baddeleyite (ZrO2), pair made of a vacancy on the O sublattice and Cl at the O position, charge 0, spin 1/2, on the O site with 3 Zr at a mean 2.09 Å and the O site with 3 Zr at a mean 2.09 Å, about C1 symmetry, nucleus: Zr with 7 O at 2.06 to 2.25 Å, 3.36 Å from the atom with the most spin / PBEsol on HSE06 geometries (remark: hardly checked against measurements for such a metal; the orbital term is left out, and may be large; the isotropic part lacks core polarization) / anisotropic component (A∥ − A_iso)/2 of the ⁹¹Zr hyperfine tensor 0.97 MHz